Computed values

Task: estimate the DFT-PBEsol result for randomly placed Sb atoms on Al sites in CuAl2 (I4/mcm) (11.9 per 100 lattice sites, or 18% of the Al sites) (remark: not fully relaxed).
Answer: rms displacement u$_{rms}$ of atoms from their lattice sites 0.13 Å and max. principal strain vs. ideal crystal of equal volume, any cell, ±2 % points 1.5 %

Q: What does LAK with a full core hole on r²SCAN geometries give for an O atom (of a hydroxyl; neighbours Ga at 1.93 Å (which has 4 O), In at 2.33 Å (6 O), In at 2.60 Å (6 O); H at 0.973 Å; 0.97 Å from the defect) at interstitial H (charge +1; as a hydroxyl; nearest metals Ga at 2.4 Å, Zn at 2.7 Å, In at 2.7 Å, Ga at 2.8 Å and In at 3.2 Å) in amorphous oxide with a metal composition of In:Ga:Zn = 3:2:1 (1 eV smearing, energy calibration from the experimental ZnO peak position) (remark: such values missed their lab check; a learned potential made the glass)?
A: The O K-edge absorption onset at a cross section of 0.25 Mb is 533.82 eV, the absorption-weighted mean photon energy ⟨E⟩ at the O K edge from 528 to 548 eV is 538.96 eV, the O K-edge XAS peak position (1st of 4 peaks) is 535.6 eV, the hν at the 2nd of 4 O K-edge absorption maxima is 537.9 eV, the energy position of peak 3 of 4 in the O K-edge absorption spectrum is 544.1 eV and the position of the 4th of 4 absorption peaks at the O K edge is 546.3 eV.

Q: What does HISS give for Cl_O in amorphous In-Ga oxide (In:Ga = 1:1) (Fermi level at the conduction-band minimum, relative to ½Cl$_{2}$ and ½O$_{2}$) (remark: a learned potential made the glass; not checked against measurements)?
A: The standard deviation of the defect formation energy across sites (q = +1) is 0.42 eV.

Task: estimate the r²SCAN on HSE06 geometries result for V$_\text{N}$-Zn$_\text{Al}$ in aluminium nitride (charge -1, spin 1/2, about Cs symmetry, nucleus: N with 4 Al at 1.87 to 1.89 Å, 1.88 Å from the atom with the most spin).
Answer: ¹⁴N nuclear quadrupole coupling constant -0.18 MHz and ∫(ρ↑ − ρ↓) dV over the atom's Voronoi cell 0.049 electrons

Q: What does DFT-r2SCAN give for an unsupported nanowire of diameter 0.56 nm with its axis along [10$\bar{1}$0], made of rhenium (P6$_{3}$/mmc) (8 atoms per unit cell)?
A: The average relaxation-induced bond strain with respect to the ideal as-cut geometry is -5.6 % and the maximum transverse internuclear separation d$_{max}$ in the wire is 4.2 Å.

Q: What does r²SCAN+rVV10 give for a cluster of 6 indium atoms on a silanized, (101)-oriented α-cristobalite SiO$_{2}$ substrate with 2.4 trimethylsilyloxy and 2.4 OH groups per square nanometre (most stable cluster geometry obtained, surface reaction not included) (remark: this method missed its lab check; may include a change of the surface itself; includes a change of depth between the clusters)?
A: The E$_{frag}$ (4 + 2 atoms, fragments adsorbed) is 2.48 eV.

Task: estimate the HSE06 ΔSCF on r²SCAN geometries result for an O atom (neighbours Zn at 1.97 Å (which has 4 O), Zn at 2.03 Å (4 O), In at 2.08 Å (5 O), In at 2.15 Å (5 O)) in amorphous In-Ga-Zn oxide (In:Ga:Zn = 1:1:2) (defect-free, quenched sample 8) (remark: not checked against measurements; a learned potential made the glass).
Answer: O 1s core-level binding energy shift relative to the O average in the defect-free film 0.00 eV

Task: estimate the G0W0@ωB97X-D3(BJ)//ωB97X-D3(BJ) result for gaseous VH (name: vanadium monohydride) (remark: not checked against measurements).
Answer: negative of the energy of occupied level 1 relative to vacuum, counted from the highest, degenerate levels grouped 6.9 eV, negative of the energy of occupied level 2 relative to vacuum, counted from the highest, degenerate levels grouped 8.1 eV, negative of the energy of occupied level 3 relative to vacuum, counted from the highest, degenerate levels grouped 8.7 eV, negative of the energy of occupied level 4 relative to vacuum, counted from the highest, degenerate levels grouped 9.3 eV and negative of the energy of occupied level 5 relative to vacuum, counted from the highest, degenerate levels grouped 9.8 eV

Task: estimate the r²SCAN+rVV10 result for a C atom (bonded to H, O and 2 C; one of 4 alike) of intact adsorbed Ti(OiPr)4 on bare C54-TiSi2(001) (coverage 0.64 per nm²) (remark: the thin slab distorts; the surface is metastable, as it has a lower form).
Answer: d(C–H) 1.10 Å, d(C–O) 1.45 Å, length of the shortest carbon–carbon bond 1.51 Å, upper end of the C–C bond-length range 1.52 Å and perpendicular height above the outermost heavy atom of the adsorbate-free substrate 3.0 Å

Q: What does LAK on r²SCAN geometries give for an O atom (bonded to 2 In and 2 Zn; 3.45 Å from the defect) at interstitial H (charge -1; as a hydroxyl; nearest metals Ga at 2.6 Å, In at 2.7 Å, In at 2.7 Å, Zn at 2.8 Å and Zn at 2.8 Å) in amorphous oxide with a metal composition of In:Ga:Zn = 3:1:2 (remark: such values missed their lab check; a learned potential made the glass; metals trap two of the electrons, and in HSE06 such forms are almost never as stable as charge +1; includes a lasting rearrangement of the glass; the sign means little, as η is near 1)?
A: The oxygen-17 quadrupolar coupling C_Q is -2.80 MHz.

Q: What does rev-vdW-DF2 give for an ordered monolayer of the alkyne C14H26 (R-C≡CH → RCC* + ½ H2, R = dodecyl) on unfunctionalized RuAl(110) (molecular coverage 3.99 nm⁻², 1 per periodic cell) (remark: r2SCAN+rVV10's magnetism here may be an artefact)?
A: The total number of gauche linkages in the tails is 0 per cell, the ⟨N$_{bonds}$⟩ (molecule–surface) is 6 per molecule, the avg. bond length, adsorbate C to substrate Al is 2.04 Å and the avg. bond length, adsorbate C to substrate Ru is 2.17 Å.

Task: estimate the r²SCAN molecular dynamics result for the recoil ejection of Mo from the surface of bare β-Mo2N(001) (kick along the outward normal to the Mo atom, which has 2 Mo-N bonds to the surface and lies 0.43 Å below the highest atom, 1.44 nm² cell at 0 K, one trajectory after a recoil of 7.835 eV).
Answer: magnetization integrated over the atomic spheres of the Mo at 162.01 fs 4.52 μ_B and magnetization integrated over the atomic spheres of the Mo at 206.92 fs 4.55 μ_B

Task: estimate the DFT-r2SCAN result for a Zn atom (neighbours O at 1.94, 1.94 and 1.98 Å; H at 1.62 Å; nearest metal Zn at 2.85 Å; 1.62 Å from the defect) at an O vacancy holding one H (charge -1; as H on metal; the missing O was bonded to 2 In and 2 Zn; nearest metals In at 1.7 Å, In at 2.0 Å, Zn at 2.3 Å, Zn at 2.9 Å and Ga at 3.6 Å) in amorphous In-Ga-Zn oxide (In:Ga:Zn = 5:1:3) (remark: not checked against measurements; a learned potential made the glass; it may ionize in a larger cell; metals trap two of the electrons, and in HSE06 such forms are almost never as stable as charge +1; without the cell's charged background, about 0.2 eV higher per unit of positive charge; with the core hole its sign may differ).
Answer: initial-state ΔBE(Zn 1s) vs. the Zn mean in the defect-free film 0.55 eV and defect-induced initial-state shift in the Zn 1s binding energy of the same atom 0.68 eV

Task: estimate the DFT-r2SCAN result for cation-anion co-doped HfO$_{2}$ (Al on 6.25% of metal sites, H on 3.12% of anion sites) in the antipolar orthorhombic Pbca phase (relaxed lattice parameters and positions (zero stress), one Hf$_{30}$Al$_{2}$O$_{62}$H$_{2}$ SQS, no configurational averaging) (remark: not checked against measurements).
Answer: energy difference from the polar Pca2_1 phase, E − E(Pca2_1) 5.1 meV per formula unit

Task: estimate the PBEsol at r²SCAN's lattice result for H$_\text{i}$-Ti$_\text{Hf}$ in ordered Hf$_{0.5}$Zr$_{0.5}$O$_{2}$ (Pc) (polar orthorhombic phase, Hf and Zr in alternate (001) planes, charge -3, C1 symmetry, local vibrational mode: the highest of 3).
Answer: harmonic vibrational frequency 1488 cm⁻¹

Task: estimate the DFT-r2SCAN result for Al diffusion along the Σ7 (321)[-111] symmetric tilt grain boundary in fcc Rh (remark: this method missed its lab check).
Answer: [$\bar{1}$11] diffusion activation energy, migration plus any defect formation 1.90 eV, [1$\bar{4}$5] diffusion activation energy, migration plus any defect formation 1.90 eV, minimum activation energy over directions, referenced to bulk diffusion -1.57 eV and Q$_{gb}$ − Q$_{v}$ + E$_{seg}$ (minimum over directions, E$_{seg}$ < 0 for segregation) -1.68 eV